Calculated properties

(11-20) trigonal Cd<sub>2</sub>HgS<sub>2</sub>Te surface (P3m1), 4.3 Å thin film by DFT (PBEsol) => ionization potential 5.6 eV
monoclinic Sb<sub>2</sub>Se<sub>2</sub>Te (C2/m) by hybrid DFT (HSE06) => calculated E<sub>gap</sub> 0.4 eV